Calculated properties

* Sn2SiGeSe2S6, sheet: PBE enthalpy of mixing from the two-dimensional end members Sn<sub>2</sub>SiGeSe<sub>8</sub> and Sn<sub>2</sub>SiGeS<sub>8</sub> of the same structure type 0.636 meV/atom